Formula & Case & Theory & Remark & Result \\
\hline
the reaction MoCl4* → MoCl3* + Cl* on Mo/N-terminated β-Mo2N(001) & - & rev-vdW-DF2 & this method puts whole depositions too far uphill & reaction energy (each species adsorbed separately) 0.16 eV \\
mono-H-terminated Si(111), one H per top-layer Si & etch step (*Si)GeI3 + I2(g) → *SiI + GeI4(g) (I2 breaking the last Ge-Si back bond), A = 1.15 nm² per surface cell & RPBE//r2SCAN+rVV10 & not checked against measurements & reaction energy (from the separated reactants to the separated products) -1.56 eV \\
non-crystalline Al2O3 with 7.2 surface OH groups per square nanometer & reaction O-H* + MoCl5 → O-MoCl4* + HCl at a full inhibitor layer of aniline (bound by aniline + OH* → C6H6N* + H2O; 4.5 per nm²), less one molecule per cell,, slab cell with a surface area of 1.11 nm² & HSE06-D3(BJ)//r2SCAN+rVV10 & not checked against measurements; a surface atom is drawn up, over an unknown barrier; one patch of a glass that a learned potential made; the slab has a lower form & reaction energy (from the separated reactants to the adsorbed products) 0.73 eV; reaction energy (from the separated reactants to the separated products) 0.49 eV \\
amorphous SiO2 surface bearing 4.1 Si-CH3 groups per square nanometer & etch step (*O)3Si(CH3) + HF(g) + H2O(g) → (*O)2SiF(CH3) + *OH + H2O(g) (HF breaking the Si-O back bond, with H2O as the proton's relay), at the Si atom initially coordinated to three O at 1.62, 1.64 and 1.67 Å and one C at 1.85 Å, breaking the 1.62 Å bond, 1.45 nm² supercell & RPBE//r2SCAN+rVV10 & not checked against measurements; may include the release of crowding strain; one patch of a glass that a learned potential made; one site of one small amorphous model & reaction energy (from the separated reactants to the separated products) -0.03 eV; reaction energy (from the separated reactants to the adsorbed products, before desorption) -0.11 eV \\
the reaction CH3N(C)CH2CH(CH2)O* → CH3N(C)CH2CHCH2* + O* on Ni(111) & - & r2SCAN+rVV10//rev-vdW-DF2 & not checked against measurements & reaction energy (each species adsorbed separately) -0.61 eV \\
Si(001)-(2×1) with spectator H adatoms and a single Ge atom in the closest equivalent top-layer site without a direct bond to the reaction site & reaction Cl* + H* → HCl(g) (recombinative desorption) at the two atoms of one dimer (Si-Cl and Si-H), lateral cell area of 2.36 nm² & HSE06-D3(BJ)//r2SCAN+rVV10 & not checked against measurements & reaction energy (to the separated products) 3.02 eV \\
surface decomposition of MoOI3* to MoOI2* + I* on the Si termination of tetragonal-phase MoSi2(112) & - & RPBE//rev-vdW-DF2 & this method puts whole depositions too far uphill & reaction energy (each species adsorbed separately) -0.67 eV \\
clean Si0.5Ge0.5(001)-(2×1) at the in-plane lattice constant of Si (−2.0% strain) & reaction Al (adatom) + Si (top layer) → Al (top layer) + Si (adatom) (an adatom's exchange into the top layer), lateral cell area of 2.36 nm² & rev-vdW-DF2//r2SCAN+rVV10 & not checked against measurements; one random arrangement of the alloy & reaction energy 0.46 eV; reaction energy (to the product, at the best site found) 0.34 eV \\